We ran transition-state theory on rev-vdW-DF2//r2SCAN+rVV10 on the reaction O-[C3H9Si]* + GaMe3 → O-GaMe2* + [C3H9Si]Me (GaMe3 = trimethylgallium) at a full inhibitor layer of (dimethylamino)trimethylsilane (bound by SiMe3(NMe2) + H* → SiC3H9* + C2H7N; 2.8 per nm²) on amorphous SiO2 surface with an OH density of 4.1 nm⁻² (cell footprint 1.45 nm², gas pressure set to 10 Pa) (remark: not checked against measurements; one patch of a glass that a learned potential made; the slab has a lower form; with estimated vibrations) and found that its common logarithm of the forward reaction rate coefficient (per second, from the adsorbed state) at 250 °C is -11.8.
When the reaction hexyne → C6H10* (in which the surface's O-H bond parts; hexyne = 3-hexyne) on disordered RuO2 adlayer on Ru(0001) with surface OH coverage of 3.8 per nm² (model of native RuOx on Ru) (cell footprint 1.57 nm², gas pressure set to 10 Pa) is calculated with transition-state theory on rev-vdW-DF2//r2SCAN+rVV10 (remark: this method missed its lab check on sticking probabilities; its electronic state is in doubt; one patch of a glass that a learned potential made; the saddle covers only part of the step), the log10 of the net rate per site in s⁻¹ at 150 °C, for this reaction in the absence of competing ones is 0.9, the log10 of the net rate per site in s⁻¹ at 250 °C, for this reaction in the absence of competing ones is 0.6, the log10 of the net rate per site in s⁻¹ at 350 °C, for this reaction in the absence of competing ones is 0.3 and the log10 of the net rate per site in s⁻¹ at 450 °C, for this reaction in the absence of competing ones is 0.2.
We ran transition-state theory on rev-vdW-DF2//r2SCAN+rVV10 on the reaction HfI4 → HfI3* + I* at a full inhibitor layer of ethanol (bound by EtOH → C2H5O* + ½ H2; 6.7 per nm²), less one molecule per cell, on clean tungsten (110) surface (cell footprint 1.48 nm², gas pressure set to 10 Pa) (remark: not checked against measurements; from a constrained structure, not a true saddle; the inhibitors move aside, over an unknown barrier; the reference layer relaxed to a lower form; the top may be a constrained point on the way into the layer; with estimated vibrations) and found that its common logarithm of the forward reaction rate coefficient (per second, from the adsorbed state) at 250 °C is 6.8, its log10 k_r (reverse reaction, k_r in s⁻¹) at 250 °C is 10.6 and its log10 of the gross forward rate per site in s⁻¹ at 250 °C, not corrected for the reverse reaction is -3.8.
We ran optB88-vdW//r2SCAN+rVV10 on the reaction C4H7O2* → C3H7* + CO2 at a full inhibitor layer of butanoic acid (bound by nPrCOOH → C4H7O2* + ½ H2; 6.1 per nm²) on clean copper (111) surface (supercell area of 1.48 nm²) (remark: r2SCAN+rVV10 missed its lab check on layers' densities and losses; the gaseous product is hardly bound there) and found that its ΔE_rxn (adsorbed products) is 2.42 eV.
We ran r2SCAN+rVV10 on the reaction Ru(tmm)(CO)3 → Ru(tmm)(CO)2* + CO* (Ru(tmm)(CO)3 = tricarbonyl(trimethylenemethane)ruthenium) at a full inhibitor layer of (dimethylamino)trimethylsilane (bound by SiMe3(NMe2) → SiC5H14N* + ½ H2; 1.9 per nm²) on clean iridium (111) surface (supercell area of 1.59 nm²) (remark: the inhibitors move aside, over an unknown barrier) and found that its QTAIM charge of the reacting Ru atom at the transition state is 0.71 e and its QTAIM charge of the reacting C atom at the transition state is 0.84 e.
We ran transition-state theory on r2SCAN+rVV10 on tricarbonyl(trimethylenemethane)ruthenium adsorbed on a full inhibitor layer of butanethiol (bound by BuSH + OH* → C4H9S* + H2O; 4.1 per nm²), less one molecule per cell, on native oxide of molybdenum, modeled as amorphous MoO3 with 4.1 OH per nm² (cell footprint 1.46 nm², gas pressure set to 10 Pa) (remark: not checked against measurements; one patch of a glass that a learned potential made; with estimated vibrations) and found that its log10 θ_eq of the intact molecule at 250 °C, neglecting reactions is -7.0.
We ran r2SCAN+rVV10 on a full inhibitor layer of 1,3-diisopropylimidazol-2-ylidene (bound by IiPr → C9H15N2* + ½ H2) on bare TiN(100) (1.78 nm² cell, 1.7 molecules per nm²) (remark: its electronic state is in doubt) and found that its vacuum level relative to the Fermi level, E_vac − E_F is 2.09 eV.
When the reaction HfCl4 → HfCl3* + Cl* on a-HfO2 with 6.7 F/nm² (supercell area of 1.19 nm²) is calculated with optB88-vdW//r2SCAN+rVV10 (remark: not checked against measurements; one patch of a glass that a learned potential made; the slab has a lower form), the ΔE_r for forming the adsorbed products from the non-interacting reactants is -1.71 eV.
When WCl5 adsorbed on a full inhibitor layer of bis(dimethylamino)dimethylsilane (bound by SiMe2(NMe2)2 + H* → SiC4H12N* + C2H7N; 1.8 per nm²) on amorphous Al2O3 surface with an OH density of 7.2 nm⁻² (supercell area of 1.11 nm²) is calculated with transition-state theory on r2SCAN+rVV10 (remark: not checked against measurements; it binds more strongly between the inhibitors; one patch of a glass that a learned potential made; rates may be too high at low temperature; the slab has a lower form; with estimated vibrations), the Arrhenius activation energy for molecular desorption (400 °C) is 0.93 eV, the lg(A/s⁻¹) for desorption of the undissociated molecule, T = 400 °C is 18.7, the log10 of the molecular desorption rate constant in s⁻¹ at 250 °C is 9.7, the log10 of the molecular desorption rate constant in s⁻¹ at 400 °C is 11.7 and the log10 of the molecular desorption rate constant in s⁻¹ at 550 °C is 13.0.
When the reaction C3H7O* + H2O → iPrOH + OH* at a full inhibitor layer of isopropanol (bound by iPrOH → C3H7O* + ½ H2; 3.8 per nm²) on clean ruthenium (0001) surface (supercell area of 1.57 nm²) is calculated with RPBE//r2SCAN+rVV10 (remark: r2SCAN+rVV10 missed its lab check on layers' densities and losses; a lower path may exist; a structure isn't fully relaxed), the E_TS relative to the separated reactants is 0.68 eV.
We ran transition-state theory on rev-vdW-DF2//r2SCAN+rVV10 on MoO2Cl2 adsorbed on (2×1)-reconstructed Si0.5Ge0.5(100) with each dimer atom capped by one H (cell footprint 1.22 nm², gas pressure set to 10 Pa) (remark: not checked against measurements; one random arrangement of the alloy) and found that its log10 θ_eq of the intact molecule at 250 °C, neglecting reactions is -9.7.
When bis(cyclopentadienyl)ruthenium adsorbed on β-Si3N4(0001) with 6.0 Si-H and 6.0 NH per nm² (1.50 nm² cell) is calculated with transition-state theory on optB88-vdW//r2SCAN+rVV10 (remark: not checked against measurements), the Arrhenius activation energy for molecular desorption (250 °C) is 0.62 eV, the log10 of the molecular desorption rate constant in s⁻¹ at 150 °C is 9.3, the log10 of the molecular desorption rate constant in s⁻¹ at 250 °C is 10.7, the log10 of the molecular desorption rate constant in s⁻¹ at 350 °C is 11.6 and the log10 of the molecular desorption rate constant in s⁻¹ at 450 °C is 12.3.
When the initial uptake of (1,3-cyclohexadiene)(p-cymene)ruthenium with no inhibitor on wurtzite CoO(0001) with 5.7 bridging OH per nm² (a model of cobalt's native oxide) versus amorphous SiO2 with 4.1 OH per nm² (at 10 Pa precursor) is calculated with transition-state theory on r2SCAN+rVV10 (no better than guessing on published processes) (remark: this method missed its lab check on sticking probabilities; first steps on ideal surfaces, not a film's selectivity; one patch of a glass that a learned potential made; the limits are for a further step that takes 1 s or no time; the slab has a lower form; this approach missed its lab check on selectivity; uptake on SiO2 may be too low; uptake on oxidised Co is rough), the lower limit of log10(uptake rate on oxidized Co / uptake rate on SiO2) at 150 °C is -8.3, the lower limit of log10(uptake rate on oxidized Co / uptake rate on SiO2) at 250 °C is -5.9, the lower limit of log10(uptake rate on oxidized Co / uptake rate on SiO2) at 350 °C is -4.3, the upper end of the estimated range of log10 of the oxidized Co to SiO2 uptake rate ratio at 150 °C is -0.1, the upper end of the estimated range of log10 of the oxidized Co to SiO2 uptake rate ratio at 250 °C is 2.5 and the upper end of the estimated range of log10 of the oxidized Co to SiO2 uptake rate ratio at 350 °C is 3.9.
When the reaction O-H* + Hf(NMe2)4 → O-Hf(NMe2)3* + HNMe2 (Hf(NMe2)4 = tetrakis(dimethylamido)hafnium) at a full inhibitor layer of (dimethylamino)trimethylsilane (bound by SiMe3(NMe2) + H* → SiC3H9* + C2H7N; 2.8 per nm²) on wurtzite CoO(0001) with 5.7 bridging OH per nm² (a model of native cobalt oxide) (supercell area of 1.40 nm²) is calculated with rev-vdW-DF2//r2SCAN+rVV10 (remark: not checked against measurements; a product has no bond to the surface, and might desorb; a surface atom is drawn up, over an unknown barrier; this method nearly closes the oxide's gap), the ΔE_r for forming the adsorbed products from the non-interacting reactants is 0.45 eV and the energy of the separated products relative to the separated reactants is 1.16 eV.
We ran transition-state theory on r2SCAN+rVV10 on the reaction Ru(cymene)(C6H7)* + H2 → Ru(C6H7)(H2)* + cymene (with the co-reactant's H-H bond parted) on Cu2O(100) with 5.6 bridging OH per nm² (a model of copper's native oxide), carrying the product of Ru(cymene)(chd) → C16H21Ru* + H* (by C-H scission, and then H2O leaves to the gas, taking the surface's OH with it) (cell footprint 1.43 nm², gas pressure set to 10 Pa) (remark: not checked against measurements; a lower path may exist; from a constrained structure, not a true saddle; the precursor's own reaction is doubtful; with estimated vibrations) and found that its log10 of the reactive sticking coefficient at 250 °C is -16.8.
We ran rev-vdW-DF2//r2SCAN+rVV10 on MoO2Cl2 adsorbed on a full inhibitor layer of butanethiol (bound by BuSH + OH* → C4H9S* + H2O; 5.8 per nm²) on hexagonal La2O3(0001) surface with a hydroxyl density of 10.0 OH/nm² (supercell area of 1.20 nm²) (remark: not checked against measurements; the slab has a lower form; the surface has many forms, and lower ones may exist) and found that its ΔE_ads for the molecularly adsorbed state (negative = stable) is -0.24 eV.
When the reaction [C2H5O]* + MoCl5 → Cl* + [C2H5O]MoCl4 at a full inhibitor layer of ethanol (bound by EtOH → C2H5O* + H*; 5.1 per nm²) on bare C54-TiSi2(001) (1.57 nm² cell) is calculated with rev-vdW-DF2//r2SCAN+rVV10 (remark: not checked against measurements; an unconfirmed saddle; the adsorbed precursor is ionized, so this holds only at about one per cell; the slab has a lower form), the activation energy from the adsorbed state is 0.81 eV.
When the reaction C2H5O* → C2H5* + O* at a full inhibitor layer of ethanol (bound by EtOH → C2H5O* + ½ H2; 5.9 per nm²) on bare Mo(110) (1.54 nm² cell) is calculated with rev-vdW-DF2//r2SCAN+rVV10 (remark: r2SCAN+rVV10 missed its lab check on layers' densities and losses; the products may lie far above their lowest places; the reference surface relaxed to a lower form), the ΔE_rxn (adsorbed products) is -0.68 eV.
We ran rev-vdW-DF2//r2SCAN+rVV10 on the reaction O-[C5H13O2Si]* + MoCl5 → O-MoCl4* + [C5H13O2Si]Cl at a full inhibitor layer of trimethoxy(propyl)silane (bound by Si(nPr)(OMe)3 + H* → SiC5H13O2* + CH4O; 1.6 per nm²), less one molecule per cell, on amorphous Ta2O5 surface with an OH density of 4.7 nm⁻² (supercell area of 1.27 nm²) (remark: not checked against measurements; one patch of a glass that a learned potential made; other bonds change too; the slab has a lower form) and found that its ΔE_r for forming the adsorbed products from the non-interacting reactants is -0.75 eV and its energy of the separated products relative to the separated reactants is 0.13 eV.
We ran transition-state theory on r2SCAN+rVV10 on the reaction Ru(dmpd)* + H2 → RuH(dmpd)* + H* (with that H on an atom that held the fragment) on amorphous WO3 with 4.1 OH per nm² (a model of tungsten's native oxide), carrying the product of O-H* + Ru(dmpd)2 → O-Ru(dmpd)* + Hdmpd (cell footprint 1.46 nm², gas pressure set to 10 Pa) (remark: not checked against measurements; an unconfirmed saddle; one patch of a glass that a learned potential made; the path was followed in a higher electronic state; the precursor's own reaction is doubtful; the product can fall back, so it assumes a further step that takes 1 s; with estimated vibrations) and found that its log10 of the net rate per site in s⁻¹ at 150 °C, for this reaction in the absence of competing ones is -17.2, its log10 of the net rate per site in s⁻¹ at 250 °C, for this reaction in the absence of competing ones is -15.9, its log10 of the net rate per site in s⁻¹ at 350 °C, for this reaction in the absence of competing ones is -15.1 and its log10 of the net rate per site in s⁻¹ at 450 °C, for this reaction in the absence of competing ones is -14.4.